Computed values

| Compound | Space group | Case | Theory | d_NN(Ge–Al) at q = 0 [Å] | off-center distance of the Ge dopant, charge state 0 [Å] |
|---|---|---|---|---|---|
| In3AlAs4 | P-43m | Ge on As's site, an ordered alloy | DD-RSH-CAM | 2.47 | 0.11 |